Simulation summary

| Crystal | System | Functional | Remark | Core-level Ga 2p binding-energy shift (relative to its element's mean in the defect-free film) [eV] |
|---|---|---|---|---|
| amorphous InGaZnO₄ generated with a cooling rate of 270 K/ps | Ga atom (neighbours O at 1.78, 1.80 and 1.80 Å; nearest metal Ga at 3.17 Å; 2.43 Å from the defect) at an O vacancy (charge +2; the missing O was bonded to 1 In, 1 Ga and 2 Zn; nearest metals In at 2.2 Å, Ga at 2.4 Å, Zn at 2.4 Å, Zn at 2.5 Å and In at 3.6 Å) | r2SCAN ΔSCF | not checked against measurements; a learned potential made the glass; without the cell's charged background, about 0.2 eV higher per unit of positive charge | 1.38 |